When a (10$\bar{1}$0)-oriented hexagonal Fe$_{3}$Al surface (P6$_{3}$/mmc, hexagonal) (film thickness 8.8 Å) is calculated with HSE06, the density of electronic states g(E) within roughly 0.2 eV on either side of the Fermi level is 0.278 states/eV per atom, the spin polarization near E$_{F}$ is -16.51 % and the maximum atom-resolved spin moment is 3.088 Bohr magnetons. When a (0001) film of MnIr2Al4 (about 13 Å thick (on the ordered crystal's own axes)) is calculated with HSE03, the computed band-gap energy is 0.0 eV. We ran PBEsol on a (11$\bar{2}$0)-oriented hexagonal InSn surface (P$\bar{6}$m2, hexagonal) (film thickness 19.4 Å) (remark: doubtful) and found that its density of electronic states g(E) within roughly 0.2 eV on either side of the Fermi level is 0.595 states/eV per atom. When orthorhombic Ta$_{3}$NbNi$_{4}$Pt$_{4}$ (Pmm2, orthorhombic) is calculated with r²SCAN, the density of electronic states g(E) within roughly 0.4 eV on either side of the Fermi level is 0.623 states/eV per atom. We ran PBEsol on a (110)-oriented cubic TiTaFeCo surface (F$\bar{4}$3m, cubic) (film thickness 4.2 Å) and found that its surface energy γ is 2.3 J m⁻². We ran SCAN on tetragonal Mg$_{3}$TiCo$_{2}$Rh$_{2}$ (P$\bar{4}$m2, tetragonal) and found that its computed band-gap energy is 0.0 eV. We ran SOGGA on neutral V$_{Pb}$ in a sheet of BaPbI (24-atom supercell) (remark: doubtful) and found that its total magnetic moment per cell is 0.499 Bohr magnetons and its maximum atom-resolved spin moment is 0.017 Bohr magnetons. When Ru$_{Ir}$ (next to 4 Ir and 8 Nb) in tetragonal Nb$_{3}$Ir$_{4}$Zn (P4/mmm, tetragonal) (1 in every 16 substituted) is calculated with SevenNet-0 (machine-learned potential) (remark: doubtful: it relaxed to a cell whose proportions differ from the given one's by over 8%), the ΔE$_{sub}$ is 0.7 eV. When a (10$\bar{1}$0)-oriented trigonal Hf$_{4}$CN$_{3}$ surface (P$\bar{3}$m1, trigonal) (film thickness 10.9 Å) is calculated with HSE06 (remark: doubtful: it includes the strain energy of another functional's geometry), the surface energy γ is 2.4 J m⁻². We ran r²SCAN on tetragonal PtNi$_{4}$ (I4/m, tetragonal) and found that its lattice parameter along the a axis is 5.677 Å, its unit-cell parameter c is 3.601 Å, its mass density is 12.30 g/cm^3, its mean NN distance is 2.483 Å and its minimum nearest-neighbour distance is 2.467 Å. We ran r²SCAN on a (001)-oriented monoclinic Pd$_{2}$Ag$_{5}$ surface (C2/c, monoclinic) (film thickness 11.0 Å) and found that its electron work function is 4.3 eV. We ran HSE06 on tetragonal CaY$_{2}$Cu (P4/mmm, tetragonal) and found that its computed band-gap energy is 0.0 eV. We ran PBEsol on neutral Cd$_{Sc}$ in cubic Sc$_{4}$CdZnO$_{8}$ (F$\bar{4}$3m, cubic) (28-atom supercell) (remark: doubtful: the moment doesn't fit the electron count, so bands are partly filled on this k-mesh) and found that its total magnetic moment per cell is 0.778 Bohr magnetons and its maximum atom-resolved spin moment is 0.139 Bohr magnetons. When Au$_{Ag}$ in rhombohedral NaAgC$_{2}$N$_{2}$ (R$\bar{3}$m, rhombohedral) (1 in every 4 substituted) is calculated with PBEsol, the computed max. energy gap near E$_{F}$ is 2.227 eV and the computed gap between the highest occupied and lowest unoccupied levels is 2.227 eV. We ran rVV10 on rhombohedral GaSnTe (R$\bar{3}$m, rhombohedral) (remark: without LO-TO splitting) and found that its ω$_{max}$(Γ) is 218 cm⁻¹. We ran LDA on a (100)-oriented tetragonal Rh$_{4}$Zn$_{3}$Sb surface (I4/mmm, tetragonal) (film thickness 4.3 Å) (remark: doubtful: it includes the strain energy of another functional's geometry) and found that its surface energy γ is 2.1 J m⁻². When In$_{Zn}$ in tetragonal Sc$_{2}$Cu$_{2}$Zn (P4/mbm, tetragonal) (1 in every 6 substituted) is calculated with SG4 (remark: doubtful: it includes the strain energy of another functional's geometry), the ΔE$_{sub}$ is -0.8 eV. When Fe$_{Ru}$ in rhombohedral KRuO$_{3}$ (R$\bar{3}$m, rhombohedral) (1 in every 8 substituted) is calculated with r²SCAN, the lattice parameter along the a axis is 5.319 Å, the unit-cell parameter c is 17.17 Å, the average bond length at the dopant site (6 nearest neighbors) is 1.880 Å and the change in cell volume per atom is -1.131 %. We ran r2SCAN+rVV10 on a (101)-oriented tetragonal Ti$_{5}$In$_{4}$Al surface (P4/mmm, tetragonal) (film thickness 8.7 Å) and found that its density of electronic states g(E) within roughly 0.2 eV on either side of the Fermi level is 0.904 states/eV per atom. When a (100)-oriented tetragonal EuFCl surface (P4/nmm, tetragonal) (film thickness 10.1 Å) is calculated with HSEsol, the maximum atom-resolved spin moment is 6.740 Bohr magnetons. When a (11$\bar{2}$0) slab of Pt$_{7}$Ni$_{2}$ (~7 Å thick ({211} of the parent cubic lattice)) is calculated with PBEsol, the lattice parameter along the a axis is 6.625 Å, the b-axis length is 8.170 Å, the mean NN distance is 2.582 Å and the distance between the outermost atomic planes is 5.979 Å. We ran LDA on the (101) surface of Sc5Pd4Zn (P4/mmm) (9.6 Å film) and found that its density of electronic states g(E) within roughly 0.2 eV on either side of the Fermi level is 0.881 states/eV per atom. We ran r2SCAN+rVV10 on a 2D sheet of rhombohedral GeSb$_{2}$Te$_{4}$ (R3m, rhombohedral) (2 monolayers) and found that its energy of cleavage is 0.4 J m⁻². When a (11$\bar{2}$0)-oriented hexagonal LiAgC$_{2}$ surface (P$\bar{6}$m2, hexagonal) (film thickness 5.6 Å) is calculated with HSE06, the ionization potential (IP) is 6.6 eV. We ran HSE06 on the (10-10) surface of NbMn2 (P63/mmc) (8.2 Å film) and found that its electron work function is 4.1 eV. When a (101)-oriented tetragonal YScAs surface (P4/nmm, tetragonal) (film thickness 7.2 Å) is calculated with HISS (remark: doubtful: it includes the strain energy of another functional's geometry), the surface energy γ is 1.6 J m⁻². We ran HSE12s on a 2D sheet of monoclinic HfMoSn$_{2}$Se$_{8}$ (C2/m, monoclinic) (1L nanosheet) (remark: not the ground state) and found that its maximum atom-resolved spin moment is 1.619 Bohr magnetons. When a 2D sheet of monoclinic NbTeSeI$_{2}$ (C2/m, monoclinic) (2 monolayers) is calculated with HSE06+D3, the electron affinity is 3.7 eV. When V substituting for Ni in Ni (Fm-3m) (1 in 27) is calculated with r²SCAN (remark: doubtful), the density of electronic states g(E) within roughly 0.4 eV on either side of the Fermi level is 1.130 states/eV per atom and the total magnetic moment per cell is 16.63 Bohr magnetons. We ran r²SCAN on O$_{N}$ in trigonal Hf$_{3}$Zr$_{3}$C$_{4}$N$_{2}$ (P$\bar{3}$m1, trigonal) (1 in every 6 substituted) and found that its ΔE$_{sub}$ is -1.8 eV. We ran HSE06 on Cr$_{Mg}$ in akimotoite (MgSiO$_{3}$) (1 in every 8 substituted) and found that its computed gap between the highest occupied and lowest unoccupied levels is 3.420 eV, its total magnetic moment per cell is 4 Bohr magnetons and its maximum atom-resolved spin moment is 3.659 Bohr magnetons. When a (11$\bar{2}$0) slab of PtPd$_{2}$Te$_{6}$ (thickness ≈ 10 Å, indexed as {10-10} in the underlying hexagonal cell, Se substituted for the outermost Te) is calculated with PBEsol, the density of electronic states g(E) within roughly 0.2 eV on either side of the Fermi level is 0.479 states/eV per atom.